Computed values

Crystal	Space group	System	Functional	Remark	Result
AuAl	Pnma	-	HSE06	-	N(E) within ~0.2 eV of EF 0.202 states/eV per atom
intermetallic CaPd2Sn	P4/mmm, tetragonal	-	PBEsol	-	θD^el 231.1 K
Ag2BaSiS2Te2	C2, monoclinic	+2.4% biaxial strain in the (001) plane	HSE06	-	calculated minimum direct energy gap 1.772 eV; ΔE vs. the undeformed cell 3.890 meV atom⁻¹; average in-plane stress (tensile positive) 0.901 GPa
B2Al2P3Sb	R3m	-	HSE06	-	calculated VBM–CBM gap 0.0 eV
tetragonal GeO2	-	+1.6% uniaxial strain along [001]	LDA	-	ΔE vs. the undeformed cell 3.021 meV atom⁻¹; applied uniaxial stress (σ > 0 for tension) 6.231 GPa
Ba2ScTiO6 (barium scandium titanium oxide)	Fm-3m, cubic	-	LDA	-	min. optical phonon freq. at Γ (imag. as negative) 121.5 1/cm
LiAuCl2	I-42d	on the lattice of LiAgCl2	HSE06	-	calculated VBM–CBM gap 2.5 eV
intermetallic ZrPdNiGa	F-43m, cubic	on the lattice of ZrPdNiSn	HSE06	-	spin polarisation near the Fermi level -3.32 %; largest local spin magnetic moment μ_spin 0.298 μB
intermetallic NbZn2Al	P4/mmm, tetragonal	-	HSE06	-	bulk modulus B 131 GPa
AlGa2NP2	P3m1, trigonal	-	PBEsol	-	formation energy -0.4 eV per atom
BaMg2N2 (barium magnesium nitride)	P-3m1, trigonal	at 3 GPa	HSE06	-	calculated minimum direct energy gap 2.264 eV
NiWO4	P2/c	-0.75% biaxial strain in the (010) plane	r²SCAN	not the ground state	net magnetization 0.3 μB per atom